First-principles data

Crystal & Symmetry & Case & Method & Remark & Result \\
\hline
YSi & Cmcm & Y-rich by 0.2 at.% & r2SCAN + transition-state theory with r2SCAN vibrations & this method missed its lab check on diffusion in compounds; a lower path may exist & local Arrhenius slope at 300 °C, as an activation energy, of the net-transport (not tracer) diffusivity of Si in the a direction 3.47 eV; base-10 logarithm of the net-transport diffusion coefficient of silicon along [100], as distinct from its tracer value, in cm²/s at 100 °C -49.0; base-10 logarithm of the net-transport diffusion coefficient of silicon along [100], as distinct from its tracer value, in cm²/s at 300 °C -32.6; base-10 logarithm of the net-transport diffusion coefficient of silicon along [100], as distinct from its tracer value, in cm²/s at 400 °C -28.1; Arrhenius prefactor of the a-axis net-transport (non-tracer) diffusivity of Si 0.008 cm²/s; a-axis diffusion activation volume of Si for net transport, not tracer diffusion 0.96 atomic volumes \\
HfZrO$_4$ & Pc & N$_{\mathrm{O}}$-Al$_{\mathrm{Hf}}$ complex, alloy with ordered site occupancies, energetically preferred defect structure taken separately for each charge & DD-r2SCAN & the supercell may bias an open shell's anisotropy; not checked against measurements & ∂E^f/∂ε$_{biax}$, (001) plane, tensile ε > 0, q = +1, E$_F$ = VBM -10 meV/%; dE_f/dε (uniaxial stress ∥ [100], tensile ε > 0, q = +1, E$_F$ = E$_{VBM}$) 2 meV/% \\
amorphous In-Ga oxide (In:Ga = 3:1) & - & O atom (bonded to 1 In and 2 Ga; 2.84 Å from the defect) at an O vacancy holding one H (charge +1; as H on metal; the missing O was bonded to 3 In and 1 Ga; nearest metals Ga at 1.7 Å, In at 2.2 Å, In at 2.5 Å, Ga at 3.3 Å and In at 3.4 Å) & DFT-r2SCAN & such values missed their lab check; a learned potential made the glass & C_Q(¹⁷O) 5.42 MHz; EFG tensor asymmetry 0.34 \\
gaseous NHF & - & name: fluorohydridonitrogen & CCSD(T)//ωB97X-D3(BJ) & not checked against measurements; a ground state's spin is unsure; spin-contaminated & adiabatic IE 11.72 eV \\
AlCpI2 adsorbed on Al-terminated θ-CuAl2(001) & - & - & r2SCAN+rVV10//rev-vdW-DF2 & the same calculation in rev-vdW-DF2 missed its lab check on binding energies; an adsorbate has partly split & adsorption free energy in the harmonic approximation at 200 °C and 10 Pa -0.66 eV; adsorption free energy in the harmonic approximation at 300 °C and 10 Pa -0.40 eV; adsorption free energy in the harmonic approximation at 400 °C and 10 Pa -0.14 eV \\
ZrSi$_2$ & Cmcm & V$_{\mathrm{Si}}$ center, 4-fold Wyckoff position with m2m site symmetry, lowest form of this kind found & PBEsol + dilute-defect thermodynamics & the same calculation in r2SCAN missed its lab check on diffusion in compounds & apparent activation energy of defect formation at 300 °C in the perfectly stoichiometric compound 1.26 eV; apparent defect formation energy at 300 °C, 0.2 at.% excess Si 1.86 eV; apparent defect formation energy at 300 °C, 0.2 at.% excess Zr 0.00 eV \\
LaPd$_2$Si$_2$ & I4/mmm & - & RPBE + Boltzmann transport & the same calculation in r2SCAN missed its lab check & ρ$_a$(673 K), phonon-limited 63.3 μΩ cm; ρ$_c$(673 K), phonon-limited 27.3 μΩ cm; direction-averaged phonon-limited resistivity at 673 K 44.0 μΩ cm \\
a 2-atom Co cluster on bare TiN(111), ending in Ti & - & lowest form found, unreacted with the surface & RPBE & the same calculation in r2SCAN+rVV10 missed its lab check; the slab's magnetism may be an artefact; its magnetic state differs between methods & E$_b$ = [n E$_{adatom}$/slab − E$_{cluster}$/slab − (n − 1) E$_{slab}$]/n 0.04 eV; E_(N−1) + E$_1$ − E$_N$ (adsorbed clusters and isolated adatom) 0.08 eV; per-atom energy with the bulk metal as zero 0.35 eV; E$_{bind}$ per atom, free-atom reference (positive = stable) 4.00 eV \\
La-substituted Pbca Hf$_{0.5}$Zr$_{0.5}$O$_2$ (antipolar orthorhombic), La/(all cations) = 6.25%, compensating O vacancy site fraction = 1.56% & - & epitaxial constraint: polar phase (001), biaxial strain +1%, orientation of lowest energy for this phase, 1 SQS, Hf$_{15}$Zr$_{15}$La$_2$O$_{63}$ & r2SCAN+rVV10 & not checked against measurements & ΔE relative to the polar Pca2_1 film -13.3 meV per formula unit \\
m-ZrO$_2$ & - & Cr$_{\mathrm{Zr}}$ center, spin magnetic moments of 3 and 4 μB in charge states -1 and -2, respectively & HSE06 + one-dimensional multiphonon theory & one vibration describes it poorly; such values missed their lab check badly, and real capture can be far faster & direct multiphonon-emission cross section for conduction-band electron capture at room temperature, q = -1 8.8e-18 cm²; direct multiphonon-emission cross section for conduction-band electron capture at 150 K, q = -1 2e-18 cm²; direct multiphonon-emission cross section for conduction-band electron capture at 450 K, q = -1 1.8e-17 cm²; direct multiphonon electron capture coefficient at room temperature for the defect in charge state -1 5.9e-11 cm³/s; E$_a$ of the electron capture cross section around 300 K, defect initially in charge state -1 0.05 eV \\
orthorhombic Hf$_{0.5}$Zr$_{0.5}$O$_2$ (space group Pbca, antipolar) & - & epitaxial constraint: polar phase (001), biaxial strain -3%, orientation of lowest energy for this phase, 1 SQS, Hf$_{16}$Zr$_{16}$O$_{64}$ & DFT-r2SCAN & not checked against measurements & ΔE relative to the polar Pca2_1 film -87.9 meV per formula unit \\
a-InGaZnO$_4$ at a low density of 5.53 g/cm³ & - & Ga atom (bonded to 5 O; 3.40 Å from the defect) at an O vacancy holding one H (charge -1; as H on metal; the missing O was bonded to 1 Ga and 2 Zn; nearest metals Zn at 1.8 Å, Zn at 2.5 Å, Ga at 2.7 Å, Zn at 3.4 Å and Ga at 3.8 Å) & HSE06 on r2SCAN geometries & such values missed their lab check; a learned potential made the glass; metals trap two of the electrons, and in HSE06 such forms are almost never as stable as charge +1 & ⁷¹Ga quadrupole coupling C_Q (eQV_zz/h) -15.4 MHz \\